Crystal	Symmetry	Theory	Result
Sn4Cd4CuAu	No. 5	rSCAN	density of states within about 0.2 eV of the Fermi level 0.433 states/eV per atom
AlInO3	No. 161	DFT-PBE	volume 10.6 Å³ per atom